Q: What does DFT (r2SCAN) give for AlAu3Pd4(100) surface (#139) (slab thickness = 6.1 Å)?
A: The surface energy per unit area is 1.41 J m-2.

Task: estimate the DFT (PBEsol) result for GaInPAs(010) surface (#25) (slab thickness = 10.2 Å).
Answer: E_vac − E_CBM 4.23 eV

Task: estimate the rVV10 result for tin-site cobalt (Co_Sn) in SnSb2Te4 (#166) (1 in every 4 substituted).
Answer: ΔE_sub 1.79 eV

Task: estimate the PET-MAD-S 1.6 (machine-learned potential) result for yttrium-site calcium (Ca_Y) (5-fold site) in Co2Y5Si (#69) (1 in every 20 substituted).
Answer: ΔE_sub 0.51 eV

Task: estimate the DFT (PBEsol) result for Pb2RuKO6 (#14).
Answer: bulk modulus K 64 GPa

Q: What does HISS+SOC give for Pb6STe5 (#164)?
A: The computed minimum vertical band gap is 0.227 eV.

Q: What does hybrid DFT (HSE06) give for a neutral missing iron atom (V_Fe) in perovskite FeSrO3 (35-atom cell, μ_i = μ_i(pure element)) (remark: doubtful: it includes the strain energy of another functional's geometry)?
A: The formation energy E_f is 7.42 eV.

Q: What does DFT (r2SCAN) give for WBaN3(001) surface (#12) (slab thickness = 12.4 Å)?
A: The E_vac − E_CBM is 1.87 eV.

Task: estimate the SevenNet-0 (machine-learned potential) result for Al3PAs2 (#36).
Answer: bulk modulus K 77 GPa

Q: What does HSE12 give for the (010) surface of Ta2Se3 (P21/m) (6.7 Å film) (remark: doubtful: it includes the strain energy of another functional's geometry)?
A: The surface energy per unit area is 0.80 J m-2.

Task: estimate the TASK result for Al3GaIn3N7 (#8).
Answer: computed width of the largest electronic gap close to E_F 1.919 eV and computed energy of the lowest unoccupied state relative to the highest occupied state 1.919 eV

Task: estimate the optPBE-vdW result for IrSb (#194) (remark: doubtful: it includes the strain energy of another functional's geometry).
Answer: formation energy -0.13 eV/atom

Q: What does DFT (PBEsol) give for InBaLiCl6 (#149)?
A: The lowest optical-branch frequency at the BZ center (negative for an imaginary mode) is 40.09 cm-1.

Task: estimate the hybrid DFT (HSE06) result for the (010) surface of LaYCo2 (Amm2) (6.0 Å film).
Answer: DOS near E_F (about ±0.2 eV) 0.552 states/eV per atom

Task: estimate the PET-OMat-S (machine-learned potential) result for V4Ru4Ni5 (I4/m).
Answer: isotropic shear modulus μ (Hill approximation) 85.07 GPa, Young's modulus E in the Hill approximation 225.6 GPa, elastic stiffness constant C11 292.1 GPa, elastic stiffness constant C12 180.2 GPa, elastic stiffness constant C13 179.4 GPa and elastic stiffness constant C33 283.2 GPa

Task: estimate the r2SCAN+rVV10 result for boron-site aluminum (Al_B) in AgBC4N4 (#215) (1 in every 4 substituted).
Answer: ΔE_sub 0.01 eV